Simulation summary

Crystal  Space group  Case  Theory  Remark  Axial hyperfine parameter b of ⁹¹Zr (defined by A∥ = a + 2b) [MHz]
monoclinic ZrO2  P21/c  vacancy of O, charge +1, spin 1/2, on the O site with 3 Zr at a mean 2.09 Å, about C1 symmetry, nucleus: Zr with 6 O at 2.04 to 2.26 Å, 3.47 Å from the atom with the most spin  DD-PBE0 on HSE06 geometries  hardly checked against measurements for such a metal; the orbital term is left out, and may be large; the isotropic part lacks core polarization  -10.4
HfZrO4  Pc  V_O-V_O complex, polar orthorhombic phase, Hf and Zr in alternate (001) planes, charge -1, spin 1/2, on the O site with 2 Hf and 2 Zr at a mean 2.19 Å and the O site with 2 Hf and 2 Zr at a mean 2.19 Å, about C1 symmetry, nucleus: Zr with 6 O at 2.09 to 2.33 Å, 3.44 Å from the atom with the most spin  HSE06 hybrid DFT  hardly checked against measurements for such a metal; this charge is never the stable one; the orbital term is left out, and may be large; the isotropic part lacks core polarization  1.77